* CdMg3Se4 (Cmmm), cell parameters taken from Mg3ZnSe4: DFT (PBEsol) (remark: doubtful) static permittivity 18
* m-O2Zr: PET-OMat-S (machine-learned potential) mean lattice thermal conductivity at 300 K 8.395 W/(m K), mean lattice thermal conductivity at 300 K with a single isotope of each element 8.469 W/(m K) [observed: thermal conductivity 7.1 W/(m K) (monoclinic, ceramic, 298 K, undoped)]
* Ba2Cu3Se5 (Cmmm): r2SCAN meta-GGA energy of formation -1.0 eV per atom
* GeS2 (I-42d), (001) in-plane biaxial strain of +3%, no out-of-plane cell relaxation: HISS (remark: without LO-TO splitting) top optical phonon 421 cm⁻¹